Computed values

r²SCAN gives Eu6ZnIn intermetallic [P-6m2] a largest local magnetic moment (spin contribution) of 7.163 μ_B.
GGA-PBEsol gives PbZrO2Se [P4/mmm] (pressure: 2.5 GPa) a ΔV/V_0 of -2.274 %.
RPBE predicts that barium titanium tin oxide (BaTi2SnO6) [Fm-3m] (remark: doubtful: it includes the strain energy of another functional's geometry) has a formation enthalpy of -2.39 eV/atom.
SevenNet-l3i5 (machine-learned potential) gives PtNi3Ge2Si2 [Pm] a Voigt–Reuss–Hill shear modulus of 43.14 GPa and a Young's modulus (Voigt–Reuss–Hill average) of 117.9 GPa.
GGA-PBEsol gives Ru2RhPt [P3m1] a formation enthalpy of 0.03 eV/atom.
r²SCAN predicts that tantalum vanadium oxide (TaVO5) [P2/m] (pressure: 5 GPa) has a lattice parameter a of 3.744 Å, a unit-cell parameter b of 3.623 Å, a lattice parameter c of 12.53 Å, a density ρ of 6.157 g/cm^3, a mean nearest-neighbour distance of 1.829 Å and a minimum first-shell coordination distance d_min of O of 1.732 Å.
PET-OMAD-S (machine-learned potential) gives yttrium aluminum nitride (YAlN2) [C2/m] a Voigt–Reuss–Hill shear modulus of 56.92 GPa, a Young's modulus (Voigt–Reuss–Hill average) of 148.9 GPa, a ν_H of 0.308, a longitudinal sound velocity v_l (polycrystalline) of 6.876 km s⁻¹, a transverse sound velocity v_t of the polycrystalline aggregate of 3.620 km s⁻¹ and a Debye characteristic temperature from elastic data of 502.9 K.
PET-MAD-S 1.6 (machine-learned potential) predicts that ordered Zr0.5Ti0.5PdSn [P-4m2] (pressure: 4 GPa) has a lowest optical-branch frequency at the BZ center (negative for an imaginary mode) of 101.2 cm-1.
PBE+D3(BJ) gives HfSSe [P3m1] a bulk modulus B of 38 GPa.
GGA-PBE gives Na3As-type Rb3As [P63/mmc] (+2% biaxial strain in the (0001) plane, other dimensions held) a mean nearest-neighbour distance of 3.577 Å, a minimum first-shell coordination distance d_min of Rb of 3.557 Å and a distance from rubidium to the furthest atom in its first coordination sphere of 4.096 Å.
GGA-PBEsol predicts that TiSi5C6 [P3m1] (uniaxial [11-20] strain of +0.5%) has a lattice parameter a of 3.114 Å, a lattice parameter c of 15.44 Å, a density ρ of 3.325 g/cm^3, a mean nearest-neighbour distance of 1.902 Å, a minimum first-shell coordination distance d_min of Ti of 1.978 Å and a distance from titanium to the furthest atom in its first coordination sphere of 2.059 Å.
LDA gives NiAgCuAl intermetallic [F-43m] a density of states within about 0.2 eV of the Fermi energy of 0.436 states/eV per atom and a Fermi-surface average of v_F of 7.933 10⁵ m/s.
GGA-PBEsol gives α-Rh2As a second-order elastic constant C44 of 54.79 GPa, a ν_H of 0.340, a longitudinal sound velocity v_l (polycrystalline) of 5.576 km s⁻¹, a transverse sound velocity v_t of the polycrystalline aggregate of 2.746 km s⁻¹ and a Debye characteristic temperature from elastic data of 369.4 K.
GGA-PBEsol gives HfTeF2 [P4/mmm] (+2% biaxial strain in the (001) plane) a computed minimum direct energy gap of 0.272 eV.
As measured, unstrained SiC (phase not stated) has a hole mass of 1 m_e. GFN1-xTB (tight binding) predicts that 27R-SiC (+2% strain along [1-100], no Poisson relaxation) has a harmonic average of the effective mass of holes over crystal directions of 0.863 m_0.
GFN1-xTB (tight binding) gives W7Ta [P-4m2] a mean atomic volume of 17.3 Å³/atom.
rev-vdW-DF2 predicts that PbSnSSe [Amm2] has a formation enthalpy of -0.53 eV/atom.
Experiment gives CuBiS2 (Pnma) a formation enthalpy of -138.2 kJ/mol (298 K, EMF). GGA-PBEsol predicts that emplectite (CuBiS2) has a formation enthalpy of -0.32 eV/atom.
GGA-PBEsol predicts that ordered Cd0.5Hg0.5S0.875Se0.125 [Pm] (biaxially strained by -0.5% in the (001) plane) has a distance from mercury to the furthest atom in its first coordination sphere of 2.640 Å and an out-of-plane strain normal to (001) of 0.584 %.
SevenNet-0 (machine-learned potential) gives copper aluminum tungsten oxide (CuAlW2O8) [P2] a lowest optical-branch frequency at the BZ center (negative for an imaginary mode) of 87.44 cm-1.
GGA-PBE gives SiGe7 [P-43m] a mean atomic volume of 23.5 Å³/atom.
HSE06@PBE gives Si5Ge7 [Cm] (pressure: 2 GPa) a computed minimum direct energy gap of 0.783 eV.
GGA-PBE gives ordered PbSe0.5Te0.5 [R-3m] (biaxially strained by +1% in the (0001) plane) a lowest optical-branch frequency at the BZ center (negative for an imaginary mode) of 10.33 cm-1.
GGA-PBEsol predicts that ScCrGa2 intermetallic [P4/mmm] (remark: not the ground state) has a density of states within about 0.2 eV of the Fermi energy of 0.685 states/eV per atom, a Fermi-surface average of v_F of 3.187 10⁵ m/s, a spin polarisation in the vicinity of the Fermi level of 18.33 % and a largest local magnetic moment (spin contribution) of 2.371 μ_B.